DFT results

When the (P_Ge + Hf_Ge) complex in alpha-quartz GeO₂ (P3₁21) (charge 0, spin 1/2, about C1 symmetry, nucleus: O with 2 Ge at 1.73 to 1.79 Å, 1.79 Å from the atom with the most spin, the lower in isotropic coupling's size of 2 such) is calculated with DD-PBE0 on HSE06 geometries (remark: this charge is never the stable one), the isotropic part of the ¹⁷O hyperfine tensor is -49.9 MHz, the axial component of the ¹⁷O hyperfine tensor, (A∥ − A_iso)/2 is -20.3 MHz, the ¹⁷O quadrupole coupling constant is -6.70 MHz and the Voronoi spin population of the atom is 0.114 electrons. We ran DD-PBE0 on HSE06 geometries on the (Sr_Zr + N_O) complex in m-ZrO₂ (charge +2, spin 1/2, on the O site with 3 Zr at a mean 2.09 Å, about C1 symmetry, nucleus: O with 4 Zr at 2.13 to 2.28 Å, 2.55 Å from the atom with the most spin) and found that its isotropic part of the ¹⁷O hyperfine tensor is -9.21 MHz, its axial component of the ¹⁷O hyperfine tensor, (A∥ − A_iso)/2 is -3.30 MHz, its ¹⁷O quadrupole coupling constant is -1.06 MHz and its Voronoi spin population of the atom is 0.019 electrons. When the (Ta_Hf + C_O) complex in monoclinic HfO₂ (P2₁/c) (charge 0, spin 1/2, on the O site with 4 Hf at a mean 2.20 Å, about C1 symmetry, nucleus: O with 3 Hf at 2.14 to 2.24 Å and 1 Ta at 2.22 Å, 2.53 Å from the atom with the most spin) is calculated with r2SCAN on HSE06 geometries (remark: this charge is never the stable one; in a test radical the isotropic part was over 25% off the all-electron value), the isotropic part of the ¹⁷O hyperfine tensor is -29.7 MHz and the axial component of the ¹⁷O hyperfine tensor, (A∥ − A_iso)/2 is -10.2 MHz. When the (Si_Hf + F_O) complex in HfSiO₄ (I4₁/amd) (charge +2, spin 1/2, about C1 symmetry, nucleus: O with 1 Si at 1.67 Å and 1 Hf at 2.15 Å, with the most spin) is calculated with PBEsol on HSE06 geometries, the isotropic part of the ¹⁷O hyperfine tensor is -21.1 MHz, the axial component of the ¹⁷O hyperfine tensor, (A∥ − A_iso)/2 is -76.8 MHz, the ¹⁷O quadrupole coupling constant is -7.33 MHz and the Voronoi spin population of the atom is 0.502 electrons. When the (Cuᵢ + N_O) complex in corundum (Al₂O₃) (charge +2, spin 1, about C1 symmetry, nucleus: O with 4 Al at 1.86 to 1.99 Å, 4.59 Å from the atom with the most spin) is calculated with PBEsol on HSE06 geometries, the isotropic part of the ¹⁷O hyperfine tensor is -3.64 MHz, the axial component of the ¹⁷O hyperfine tensor, (A∥ − A_iso)/2 is -2.17 MHz, the ¹⁷O quadrupole coupling constant is 2.23 MHz and the Voronoi spin population of the atom is 0.026 electrons. When the (F_O + Al_Zr) complex in ZrHfO₄ (Pc) (polar orthorhombic phase, Hf and Zr in alternate (001) planes, charge +1, spin 1/2, on the O site with 2 Hf and 1 Zr at a mean 2.11 Å, about C1 symmetry, nucleus: O with 2 Zr at 2.00 to 2.25 Å and 1 Hf at 2.13 Å, 2.78 Å from the atom with the most spin) is calculated with r2SCAN on HSE06 geometries (remark: a lower, rearranged state exists; in a test radical the isotropic part was over 25% off the all-electron value), the isotropic part of the ¹⁷O hyperfine tensor is -8.36 MHz and the axial component of the ¹⁷O hyperfine tensor, (A∥ − A_iso)/2 is -6.82 MHz. We ran r2SCAN on HSE06 geometries on the point defect Ru_Ti in tetragonal TiSrO₃ (charge 0, spin 1, about C1 symmetry, nucleus: O with 1 Ti at 1.94 Å, 1 Ru at 1.99 Å and 4 Sr at 2.72 to 2.78 Å, 1.99 Å from the atom with the most spin) (remark: some of the distortion may be the host's own; in a test radical the isotropic part was over 25% off the all-electron value) and found that its isotropic part of the ¹⁷O hyperfine tensor is -2.95 MHz and its axial component of the ¹⁷O hyperfine tensor, (A∥ − A_iso)/2 is -4.17 MHz. When the (Hᵢ + V_O) complex in A-type La₂O₃ (charge -3, spin 1, on the O site with 4 La at a mean 2.39 Å, about C3v symmetry, nucleus: O with 4 La at 2.30 to 2.50 Å, 2.5 Å from the atom with the most spin, mean of 3 alike) is calculated with PBEsol on HSE06 geometries (remark: not fully relaxed), the isotropic part of the ¹⁷O hyperfine tensor is -0.28 MHz, the axial component of the ¹⁷O hyperfine tensor, (A∥ − A_iso)/2 is -1.23 MHz, the ¹⁷O quadrupole coupling constant is -1.31 MHz and the Voronoi spin population of the atom is 0.094 electrons. When the point defect As_Ga in beta-Ga₂O₃ (C2/m) (charge +1, spin 1/2, on the Ga site with 4 O at a mean 1.84 Å, about Cs symmetry, nucleus: O with 1 As at 1.80 Å and 2 Ga at 1.96 Å, 1.8 Å from the atom with the most spin) is calculated with DD-PBE0 on HSE06 geometries (remark: this charge is never the stable one), the isotropic part of the ¹⁷O hyperfine tensor is -160 MHz, the axial component of the ¹⁷O hyperfine tensor, (A∥ − A_iso)/2 is -33.2 MHz and the Voronoi spin population of the atom is 0.191 electrons. We ran PBEsol on HSE06 geometries on F on O's site next to S on O's site in alpha-quartz SiO2 (P3221) (charge 0, spin 1/2, about C1 symmetry, nucleus: O with 2 Si at 1.61 Å, 5.04 Å from the atom with the most spin) (remark: this charge is never the stable one) and found that its isotropic part of the ¹⁷O hyperfine tensor is -4.29 MHz, its axial component of the ¹⁷O hyperfine tensor, (A∥ − A_iso)/2 is -0.54 MHz, its ¹⁷O quadrupole coupling constant is -5.30 MHz and its Voronoi spin population of the atom is 0.007 electrons. When the (Hᵢ + Hᵢ) complex in cubic Y₂O₃ (Ia3̄) (charge -1, spin 1/2, about C3 symmetry, nucleus: O with 4 Y at 2.26 to 2.35 Å and 1 H at 2.40 Å, 2.4 Å from the atom with the most spin, mean of 3 alike) is calculated with HSE06 hybrid DFT (remark: this charge is never the stable one), the isotropic part of the ¹⁷O hyperfine tensor is -21.1 MHz, the axial component of the ¹⁷O hyperfine tensor, (A∥ − A_iso)/2 is -13.1 MHz, the ¹⁷O quadrupole coupling constant is -1.15 MHz, the quadrupole asymmetry parameter is 0.39, the Voronoi spin population of the atom is 0.075 electrons and the PAW-sphere s spin population of the atom is 0.003 electrons. When the (Ti_Mg + Sc_Mg) complex in MgO (charge +1, spin 1, about C2v symmetry, nucleus: O with 4 Mg at 2.07 to 2.16 Å, 1 Sc at 2.11 Å and 1 Ti at 2.15 Å, 2.15 Å from the atom with the most spin, mean of 2 alike) is calculated with PBEsol on HSE06 geometries, the isotropic part of the ¹⁷O hyperfine tensor is 2.67 MHz, the axial component of the ¹⁷O hyperfine tensor, (A∥ − A_iso)/2 is 1.74 MHz, the ¹⁷O quadrupole coupling constant is 0.89 MHz and the Voronoi spin population of the atom is 0.062 electrons.